DFT-r2SCAN gives Ca4TeSI2 (P2/m, #10) an a-axis lattice constant of 7.581 Å, a b-axis lattice constant of 4.328 Å, a c-axis lattice parameter of 7.755 Å, a density ρ of 3.953 g/cm³, an average nearest-neighbour interatomic distance of 2.961 Å and a β angle of the conventional unit cell of 108.7 °. DFT-PBEsol predicts that Ti2AgPdGa2 (P-6m2) (at 12 GPa) has an a-axis lattice constant of 4.307 Å, a c-axis lattice parameter of 5.324 Å, a density ρ of 8.727 g/cm³, an average nearest-neighbour interatomic distance of 2.524 Å and a mean bond length between the Ag site and its 11 nearest neighbours of 2.709 Å. r2SCAN+D3(BJ) gives I2Br (P1, #1) an a-axis lattice constant of 4.559 Å, a b-axis lattice constant of 5.843 Å, a c-axis lattice parameter of 9.670 Å, a density ρ of 4.409 g/cm³, an average nearest-neighbour interatomic distance of 2.718 Å and a ⟨dNN⟩ for Br of 2.649 Å. DFT-HSE06 gives Cs2K2Cd4AsP3 (Cm) (at 1 GPa) an a-axis lattice constant of 22.58 Å, a b-axis lattice constant of 4.429 Å, a c-axis lattice parameter of 7.670 Å, a density ρ of 4.426 g/cm³, an average nearest-neighbour interatomic distance of 2.917 Å and a shortest Cd nearest-neighbour distance of 2.508 Å. DFT-r2SCAN predicts that Zn3Al2Te6 (R3) has an a-axis lattice constant of 7.426 Å, a c-axis lattice parameter of 21.01 Å, a density ρ of 5.043 g/cm³ and an average nearest-neighbour interatomic distance of 2.617 Å. DFT-r2SCAN gives Sr2OPo (P4/nmm, #129) an a-axis lattice constant of 4.838 Å, a c-axis lattice parameter of 9.652 Å, a density ρ of 5.883 g/cm³ and an average nearest-neighbour interatomic distance of 2.673 Å. DFT-r2SCAN predicts that Cs2CaCd2S4 (C2/m, #12) (+1.2% [100] uniaxial strain) has an a-axis lattice constant of 16.24 Å, a b-axis lattice constant of 4.225 Å, a c-axis lattice parameter of 8.133 Å, a density ρ of 4.123 g/cm³, an average nearest-neighbour interatomic distance of 2.789 Å and a shortest Cd nearest-neighbour distance of 2.472 Å. DFT-r2SCAN gives ordered Cs0.5Rb0.5TlHgS2 (P2, #3) (biaxial ε∥ = +1%, (001) plane) an a-axis lattice constant of 7.500 Å, a b-axis lattice constant of 5.838 Å, a c-axis lattice parameter of 8.085 Å, a density ρ of 5.427 g/cm³, an average nearest-neighbour interatomic distance of 2.674 Å and a shortest Hg nearest-neighbour distance of 2.342 Å. rVV10 gives CuAgS (C2/m, #12) (remark: doubtful) an a-axis lattice constant of 8.886 Å, a b-axis lattice constant of 3.833 Å, a c-axis lattice parameter of 6.427 Å and an average distance d_avg from Cu to the 6 nearest atoms of 2.559 Å. DFT-HSE06 gives Ca3SnSe4 (P4/mmm, #123) (at 0.5 GPa) an a-axis lattice constant of 4.205 Å, a c-axis lattice parameter of 11.94 Å, a density ρ of 4.366 g/cm³, an average nearest-neighbour interatomic distance of 2.968 Å, a shortest Se nearest-neighbour distance of 2.960 Å and a d_max from Se to its first coordination shell of 3.008 Å. DFT-PBEsol gives TbRu2B2 (I4/mmm, #139) an a-axis lattice constant of 3.884 Å, a c-axis lattice parameter of 9.192 Å, a density ρ of 9.168 g/cm³, an average nearest-neighbour interatomic distance of 2.293 Å, a shortest Tb nearest-neighbour distance of 3.009 Å and a d_max from Tb to its first coordination shell of 3.133 Å. DFT-r2SCAN predicts that Y4AsBiSb2 (Cmmm, #65) (biaxial ε∥ = -1.2%, (001) plane) has an a-axis lattice constant of 8.605 Å, a b-axis lattice constant of 12.14 Å, a c-axis lattice parameter of 4.364 Å, a density ρ of 6.435 g/cm³, an average nearest-neighbour interatomic distance of 2.997 Å and a shortest Bi nearest-neighbour distance of 3.131 Å.